HSE06 predicts that an As atom (bonded to 1 O at 2.00 Å, 1 Ga at 2.51 Å and 1 In at 2.70 Å; bonded to the added O; 1.1 Å into the In0.5Ga0.5As from the interface) at an As dangling bond (backed by one Al, one Ga and one In) with added OH (charge 0; 0.6 Å into the In0.5Ga0.5As from the interface) in a stack of As-terminated In0.5Ga0.5As(001) capped with Al2O3 (remark: one small model of the interface; the alloy is an ordered stand-in) has a q_As (IAO, ground state) of 0.15 e.